1. MoSi2 in I4/mmm, interstitial Si: RPBE + transition-state theory with r²SCAN vibrations (remark: the same calculation in r2SCAN missed its lab check on diffusion in compounds; a lower path may exist) log10 D_d ∥ c (defect diffusivity in cm²/s, T = 300 °C) -21.9